r²SCAN gives a neutral B interstitial in NpAl3 in Pm-3m (32-atom cell) (remark: not the ground state) a density of states within about 0.4 eV of the Fermi level of 0.611 states/eV per atom, a spin polarisation near the Fermi level of 31.31 %, a net spin moment of the cell of 30.52 μB and a largest spin moment on one atom of 3.619 μB.
MACE-MPA-0 (machine-learned potential) predicts that Ag3Al3Cu in I4mm (remark: doubtful: it relaxed to a cell whose proportions differ from the given one's by over 8%) has a shear modulus (Hill average) of 18.06 GPa, a Young's modulus (Hill average) of 50.59 GPa, an elastic constant C11 of 112.7 GPa, an elastic constant C12 of 64.76 GPa, an elastic constant C13 of 78.88 GPa and an elastic constant C33 of 93.52 GPa.
PBEsol predicts that the (100) surface of Ca2CuFeO3S in P4/nmm (7.5 Å film) has a surface energy of 0.80 J/m².
HSE06 predicts that an ultrathin sheet of Mo3S2Se8W2 has a calculated widest gap near the Fermi level of 2.081 eV and a calculated gap between filled and empty levels of 2.081 eV.
optB88-vdW gives the (0001) surface of Ga2Mg in P6_3/mmc (13.6 Å film) (remark: doubtful) a density of states within about 0.2 eV of the Fermi level of 0.428 states/eV per atom.
HSE06 predicts that the (10-10) surface of GaRu3Sc4 in R-3m (3.9 Å film) has a density of states within about 0.2 eV of the Fermi level of 0.412 states/eV per atom.
r2SCAN+SOC predicts that a neutral gallium-on-gold antisite (Ga(Au)) in Au2GaY3 in P4/mmm (24-atom cell, from the pure elements) (remark: doubtful: it includes the strain energy of another functional's geometry) has a defect formation energy of 0.63 eV.
optB88-vdW gives CuGaIrV in F-43m a density of states within about 0.2 eV of the Fermi level of 0.293 states/eV per atom and a mean Fermi velocity of 1.597 10⁵ m/s.
r²SCAN gives P substituting for S (site 1 of 2) in Cd5S3Se2 in Cm (1 in 9) a substitution energy of 2.54 eV.
HSE06 predicts that the (100) surface of Ag8Ga in I4/mmm (8.5 Å film) (remark: doubtful: it includes the strain energy of another functional's geometry) has a surface energy of 0.92 J/m².
HSE06 predicts that Al2Ti3W in P4/mmm has a density of states within about 0.4 eV of the Fermi level of 0.431 states/eV per atom.
HSE06 predicts that Hf substituting for Sc in ScAl3C3 in P63/mmc (1 in 6) has a calculated widest gap near the Fermi level of 0.574 eV and a calculated gap between filled and empty levels of 0.000 eV.